Q: What does r2SCAN+rVV10 give for rutile TiO2 with 2 Al for Ti and 1 O vacancy in 16 formula units (lowest arrangement found, (110) film at +2% biaxial strain, space group Cm) (remark: not checked against measurements; the rutile cell can't hold a distortion that may lower it; for one orientation of the dopants)?
A: The strain energy relative to the unstrained cell is 36.6 meV per formula unit and the average biaxial stress (+ tensile, − compressive) is 8.9 GPa.

Q: What does DFT-LDA give for the rutile phase of TiO₂ ((001) epilayer at 50% of the pseudomorphic strain on RuO₂, SG P42/mnm) (remark: not checked against measurements)?
A: The strain energy relative to the unstrained cell is 13.4 meV per formula unit, the average biaxial stress (+ tensile, − compressive) is -5.5 GPa and the epitaxial strain (biaxial, positive if tensile) is -1.33 %.

Task: estimate the DFT (PBEsol) result for perovskite-structured CaZrO₃ (P21/c phase, (111) film, biaxial strain of -2%) (remark: not checked against measurements).
Answer: strain energy relative to the unstrained cell 35.0 meV per formula unit and average biaxial stress (+ tensile, − compressive) -4.6 GPa

Q: What does DFT (PBEsol) give for perovskite SrTiO3 ((111) film at +1% biaxial strain, space group P1) (remark: not checked against measurements)?
A: The strain energy relative to the unstrained cell is 11.3 meV per formula unit and the average biaxial stress (+ tensile, − compressive) is 3.0 GPa.

Q: What does r2SCAN+rVV10 give for rutile TiO2 with 1 Al for Ti and 1 Ta for Ti in 8 formula units (lowest arrangement found, (001) film at 0% biaxial strain, space group Cm) (remark: not checked against measurements)?
A: The strain energy relative to the unstrained cell is 0.0 meV per formula unit and the average biaxial stress (+ tensile, − compressive) is 0.0 GPa.

Q: What does r2SCAN+rVV10 give for TiO₂ (anatase) ((001) epilayer at 50% of the pseudomorphic strain on SrRuO₃, SG I41/amd) (remark: not checked against measurements)?
A: The strain energy relative to the unstrained cell is 21.2 meV per formula unit, the average biaxial stress (+ tensile, − compressive) is 5.6 GPa and the epitaxial strain (biaxial, positive if tensile) is 1.79 %.

Task: estimate the DFT-LDA result for TiO₂ (anatase) (C2/m phase, (101) film, biaxial strain of +0.5%) (remark: not checked against measurements).
Answer: strain energy relative to the unstrained cell 1.7 meV per formula unit and average biaxial stress (+ tensile, − compressive) 1.5 GPa

Task: estimate the r2SCAN+rVV10 result for perovskite SrTiO₃ with 4 Sr replaced by Ca in a supercell of 8 formula units (single quasirandom cell, (111) film, biaxial strain ε∥ = 0%, SG P1) (remark: not checked against measurements; the perovskite cell's tilts and polarity may come from its cation order).
Answer: strain energy relative to the unstrained cell 2.4 meV per formula unit

Q: What does DFT-LDA give for the layered Ruddlesden-Popper perovskite Ca₃Ti₂O₇ ((001) film at +2% biaxial strain, space group Cmc21) (remark: not checked against measurements)?
A: The strain energy relative to the unstrained cell is 86.1 meV per formula unit and the average biaxial stress (+ tensile, − compressive) is 4.5 GPa.

Q: What does r2SCAN+rVV10 give for a rutile TiO₂ supercell (8 formula units) containing 1 interstitial H plus 1 Al substituting for Ti (film orientation: (101), in-plane lattice: clamped to RuO₂, space group: P1, configuration: lowest in energy found) (remark: not checked against measurements; for one orientation of the dopants)?
A: The strain energy relative to the unstrained cell is 11.8 meV per formula unit, the average biaxial stress (+ tensile, − compressive) is -4.1 GPa, the strain applied to the film plane via the basal-plane lattice parameter (tension positive) is -2.46 % and the film in-plane strain set through cell parameter c (positive in tension) is 5.56 %.

Task: estimate the r2SCAN+rVV10 result for perovskite SrTiO3 with 3 Ba for Sr in 4 formula units (lowest arrangement found, (001) film at 0% biaxial strain, space group Pm) (remark: not checked against measurements; for one orientation of the dopants).
Answer: strain energy relative to the unstrained cell 0.2 meV per formula unit and average biaxial stress (+ tensile, − compressive) -0.1 GPa

Q: What does r2SCAN+rVV10 give for TiO₂:Al (rutile, 2 Al_Ti + 1 V_O in 8 f.u.) (lowest-energy configuration found, (100) film under 0% biaxial strain, space group Cm) (remark: not checked against measurements)?
A: The strain energy relative to the unstrained cell is 0.0 meV per formula unit and the average biaxial stress (+ tensile, − compressive) is 0.0 GPa.

Task: estimate the DFT-LDA result for perovskite-structured SrZrO₃ (biaxially strained (111) film, ε = 0%, Pnma structure) (remark: not checked against measurements).
Answer: strain energy relative to the unstrained cell 0.8 meV per formula unit and average biaxial stress (+ tensile, − compressive) 0.5 GPa

Q: What does DFT (PBEsol) give for perovskite SrTiO₃ with 1 Ti replaced by Hf in a supercell of 4 formula units ((001) epilayer with -1% biaxial strain, sp. gr. P1) (remark: not checked against measurements; functionals give different space groups; for one orientation of the dopants)?
A: The strain energy relative to the unstrained cell is 1.9 meV per formula unit and the average biaxial stress (+ tensile, − compressive) is -1.0 GPa.

Q: What does DFT (PBEsol) give for perovskite-structured SrSnO₃ (biaxially strained (110) film, ε = -2%, Pnma structure) (remark: not checked against measurements)?
A: The strain energy relative to the unstrained cell is 41.2 meV per formula unit and the average biaxial stress (+ tensile, − compressive) is -5.5 GPa.

Q: What does DFT (PBEsol) give for Ruddlesden-Popper Ba3Hf2O7 ((001) film at +2% biaxial strain, space group Cmcm) (remark: not checked against measurements; functionals give different space groups)?
A: The strain energy relative to the unstrained cell is 132.4 meV per formula unit and the average biaxial stress (+ tensile, − compressive) is 5.4 GPa.

Task: estimate the DFT (PBEsol) result for perovskite LaScO3 ((001) film at +3% biaxial strain, space group P21/m) (remark: not checked against measurements).
Answer: strain energy relative to the unstrained cell 102.8 meV per formula unit and average biaxial stress (+ tensile, − compressive) 7.9 GPa

Q: What does DFT-LDA give for rock-salt MgO with 4 Be for Mg in 16 formula units (one quasi-random cell, (001) film at +2% biaxial strain, space group P1) (remark: not checked against measurements)?
A: The strain energy relative to the unstrained cell is 11.0 meV per formula unit and the average biaxial stress (+ tensile, − compressive) is 4.8 GPa.

Task: estimate the DFT (PBEsol) result for perovskite-structured SrTiO₃ ((111) epi layer, fully strained to SrRuO₃, sp. gr. R3c) (remark: not checked against measurements).
Answer: strain energy relative to the unstrained cell 0.3 meV per formula unit, average biaxial stress (+ tensile, − compressive) 0.5 GPa and epitaxial strain (biaxial, positive if tensile) 0.19 %

Q: What does DFT (PBEsol) give for perovskite SrTiO3 with 1 La for Sr and 1 Al for Ti in 4 formula units (lowest arrangement found, (110) film at -2% biaxial strain, space group Pm) (remark: not checked against measurements; for one orientation of the dopants; its symmetry isn't settled)?
A: The strain energy relative to the unstrained cell is 62.5 meV per formula unit and the average biaxial stress (+ tensile, − compressive) is -7.7 GPa.

Task: estimate the DFT-LDA result for TiO₂:Al (rutile, 2 Al_Ti + 1 V_O in 16 f.u.) (film orientation: (100), in-plane lattice: clamped to RuO₂, space group: P1, configuration: lowest in energy found) (remark: not checked against measurements; the rutile cell can't hold a distortion that may lower it).
Answer: strain energy relative to the unstrained cell 91.1 meV per formula unit, average biaxial stress (+ tensile, − compressive) 7.3 GPa, strain applied to the film plane via the basal-plane lattice parameter (tension positive) -2.33 % and film in-plane strain set through cell parameter c (positive in tension) 5.67 %